InCuHfSe3 (P21/m) | r²SCAN | hole mass (harmonic mean over directions): 0.377 m_e
F2O6P2Zr (#164) | r2SCAN+D3(BJ)-ATM (remark: doubtful) | hole mass (harmonic mean over directions): 2.227 m_e
YLuS3 (Cmcm) | r2SCAN+rVV10 | hole mass (harmonic mean over directions): 0.615 m_e
BiO6ScSr2 (#14) | r2SCAN+D3(BJ)-ATM (remark: doubtful) | hole mass (harmonic mean over directions): 2.752 m_e
Br6Ca2Hg (#12) | HSE06+D3(BJ) (remark: doubtful) | hole mass (harmonic mean over directions): 1.109 m_e
HgMgS4Zn2 (#160) | r2SCAN+SOC | hole mass (harmonic mean over directions): 0.542 m_e
BeIn2GeN4 (I-42m) | AM05 | hole mass (harmonic mean over directions): 0.279 m_e
SrMg5S6 (C2/m) | HSE06 | hole mass (harmonic mean over directions): 0.513 m_e
In6S2Se3Te (#8), 2D sheet, 2 layers thick | r²SCAN | hole mass (harmonic mean over directions): 4.612 m_e
FLaO3Si (#189) | GGA-PBEsol | hole mass (harmonic mean over directions): 2.490 m_e
InS2Sb3Te4 (#1) | r2SCAN+D3(BJ) (remark: doubtful) | hole mass (harmonic mean over directions): 0.292 m_e
F8Ge2Zr (#12), 2D sheet, 2 layers thick | rVV10 | hole mass (harmonic mean over directions): 1.681 m_e